With r2SCAN meta-GGA, we obtain for Ta3Rh7 (space group C2/m) an average interband ε₂ between 800 and 2500 nm of 41.
Calculations on ordered ZrAs0.75P0.25 (space group R-3m, no. 166) with r2SCAN meta-GGA yield a color coordinate L* of 70, a CIE 1976 a* coordinate of 0.00, a color parameter b* of -1 and a C* value in CIELAB color space of 1.
With r2SCAN meta-GGA, we obtain for Tb2Se3 (space group Pnma, no. 62) a mh* along c of 0.37 m_0, a hole effective mass along the a axis of 0.73 m_0 and a hole eff. mass (b direction) of 1.7 m_0.
Calculations on Sc3PtIn3Sn2 (space group P-62m, no. 189) with r2SCAN meta-GGA yield an abs. cross section per particle volume (small sphere in water, 400–700 nm) of 10 μm²/μm³ and an abs. cross section per particle volume (small sphere in water, 700–1350 nm) of 3.8 μm²/μm³.